When Ba2SnSbAs (P21/m) is calculated with r²SCAN+rVV10, the heat of formation is -1.00 eV atom⁻¹.

When Nb2SeS3 (P3m1) is calculated with r²SCAN+rVV10, the magnetic moment is 0.27 μB/atom.

When Lu2ReC2 (Pnma) is calculated with r2SCAN meta-GGA, the N(EF) is 0.32 per eV per atom.

We ran HSE06 hybrid DFT on CoMn2(PO4)3 (P-1) and found that its maximum absolute local magnetic moment on Mn (atomic-sphere integration) is 3.29 μ_B and its maximum absolute local magnetic moment on Co (atomic-sphere integration) is 2.67 μ_B.

We ran r²SCAN+U on RbIn2PuI6 (R3) and found that its energy above hull (E_hull) is 34 meV/atom and its ρ is 4.44 g/cm^3.

We ran r2SCAN meta-GGA on Cu14AlSi (Amm2) and found that its bare plasma frequency ωpl is 6.09 eV, its r.m.s. Fermi speed is 7.38 ×10⁵ m/s, its ρ·λ is 10.6 ×10⁻¹⁶ Ω m², its ωp,min is 5.79 eV, its max. plasma freq. is 6.54 eV and its product of resistivity and electron mean free path along the most favourable axis is 9.94 ×10⁻¹⁶ Ω m².

We ran r2SCAN meta-GGA on Ag2PdCl4 (Cmce) and found that its electron effective mass me* along the a direction is 3.3 m_e, its electron effective mass along the c axis is 3.7 m_e and its me* along b is 4.0 m_e.

When Y2Pt4Ge3Sb (P-4m2) is calculated with r2SCAN meta-GGA, the heat of formation is -0.88 eV atom⁻¹.

We ran r2SCAN meta-GGA on Ba3Ga4 (Immm) and found that its resistivity–mean free path product along the worst axis is 163 ×10⁻¹⁶ Ω m² and its spin polarization P of the electric current is 4 %.

When Ag2In2Ga (C2/m) is calculated with r2SCAN meta-GGA, the CIELAB lightness L* is 92, the a* is -1, the colour coordinate b* is 0.00 and the C* value in CIELAB color space is 1.

We ran r²SCAN+rVV10 on La6NSe3S2 (C2/m) and found that its real part of the dielectric function at 633 nm is -1.1 and its imaginary part of the dielectric function at 633 nm is 2.1.

When Sc4Ru5Sn (P4/mmm) is calculated with r2SCAN meta-GGA, the real part of the dielectric function at 633 nm is 6.3 and the imaginary part of the dielectric function at 633 nm is 9.4.